With Stillinger-Weber (force field), we obtain for HgZnTe2 (space group R3m) a second-order elastic constant C44 of 13.70 GPa, a VRH Poisson's ratio of 0.341, a longitudinal sound velocity v_l (polycrystalline) of 3.179 km s⁻¹, an isotropic aggregate V_S of 1.561 km s⁻¹ and a Debye temperature from elastic constants of 166.4 K.

With SevenNet-0 (machine-learned potential), we obtain for CuNbO3 (space group R-3c) a second-order elastic constant C44 of 68.12 GPa, an ω_max(Γ) of the simulation cell of 782.9 cm^-1, a VRH Poisson's ratio of 0.374, a longitudinal sound velocity v_l (polycrystalline) of 6.832 km s⁻¹, an isotropic aggregate V_S of 3.063 km s⁻¹ and a Debye temperature from elastic constants of 456.3 K.

With EAM (force field), we obtain for Fe2CoNi (space group P4/mmm) (remark: doubtful: it relaxed to a cell whose proportions differ from the given one's by over 8%) a second-order elastic constant C44 of 116.0 GPa and a VRH Poisson's ratio of 0.345.

With PET-OMat-S (machine-learned potential), we obtain for Co2PdSi6 (space group P-3m1) a second-order elastic constant C44 of 55.30 GPa.

Calculations on Li2NbPO6 (space group R3) with MACE-MPA-0 (machine-learned potential) yield a second-order elastic constant C44 of 18.26 GPa, a VRH Poisson's ratio of 0.296, a longitudinal sound velocity v_l (polycrystalline) of 5.996 km s⁻¹, an isotropic aggregate V_S of 3.227 km s⁻¹ and a Debye temperature from elastic constants of 496.0 K.

With SevenNet-0 (machine-learned potential), we obtain for Li2TaSbO6 (space group R-3) a second-order elastic constant C44 of 105.9 GPa, a VRH Poisson's ratio of 0.232, a longitudinal sound velocity v_l (polycrystalline) of 6.378 km s⁻¹, an isotropic aggregate V_S of 3.768 km s⁻¹ and a Debye temperature from elastic constants of 561.7 K.

Calculations on MnRuCo2Ge2 (space group P-3m1) with PET-OMat-S (machine-learned potential) yield a second-order elastic constant C44 of 73.61 GPa.

With vdW-DF-cx, we obtain for face-centered cubic Pt a second-order elastic constant C44 of 78.36 GPa. Experiment gives it a C44 of 76 GPa (fcc).

Calculations on ZnIn2GeO6 (space group R-3) with SevenNet-l3i5 (machine-learned potential) yield a second-order elastic constant C44 of 47.79 GPa, a VRH Poisson's ratio of 0.304, a longitudinal sound velocity v_l (polycrystalline) of 5.602 km s⁻¹, an isotropic aggregate V_S of 2.971 km s⁻¹ and a Debye temperature from elastic constants of 436.2 K.

With PBE, we obtain for LiRhIn2 (space group Fm-3m) a second-order elastic constant C44 of 62.83 GPa, a VRH Poisson's ratio of 0.322, a longitudinal sound velocity v_l (polycrystalline) of 4.144 km s⁻¹, an isotropic aggregate V_S of 2.125 km s⁻¹ and a Debye temperature from elastic constants of 273.7 K.

With PBEsol, we obtain for TiN (space group Fm-3m) (keeping the ZrN lattice) a second-order elastic constant C44 of 127.8 GPa, a VRH Poisson's ratio of 0.129, a longitudinal sound velocity v_l (polycrystalline) of 6.836 km s⁻¹, an isotropic aggregate V_S of 4.463 km s⁻¹ and a Debye temperature from elastic constants of 639.5 K. Experimentally, unstrained TiN (cubic, Fm-3m) has a Poisson's ratio of 0.19. Experimentally, unstrained TiN (rock-salt (B1), Fm-3m) has a Debye temperature of 636 K.

Calculations on ordered In0.5Ga0.5As (space group P3m1) (keeping the InGaSb2 lattice) with PBE+D4 (remark: doubtful) yield a second-order elastic constant C44 of 20.92 GPa, a VRH Poisson's ratio of 0.045, a longitudinal sound velocity v_l (polycrystalline) of 3.318 km s⁻¹, an isotropic aggregate V_S of 2.290 km s⁻¹ and a Debye temperature from elastic constants of 233.6 K.

Calculations on HgCd2STe2 (space group P3m1) with r²SCAN yield a second-order elastic constant C44 of 12.55 GPa, a VRH Poisson's ratio of 0.355, a longitudinal sound velocity v_l (polycrystalline) of 3.213 km s⁻¹, an isotropic aggregate V_S of 1.522 km s⁻¹ and a Debye temperature from elastic constants of 160.9 K.

With PET-OMAD-S (machine-learned potential), we obtain for ordered Sc0.6In0.4N (space group I4/mmm) a second-order elastic constant C44 of 120.3 GPa.

Calculations on NbMoN2 (space group P-6m2) with PET-OMat-S (machine-learned potential) yield a second-order elastic constant C44 of 184.0 GPa.

With PET-MAD-S 1.6 (machine-learned potential), we obtain for SrZrSb2 (space group R-3m) a second-order elastic constant C44 of 44.42 GPa, a VRH Poisson's ratio of 0.256, a longitudinal sound velocity v_l (polycrystalline) of 4.021 km s⁻¹, an isotropic aggregate V_S of 2.301 km s⁻¹ and a Debye temperature from elastic constants of 244.2 K.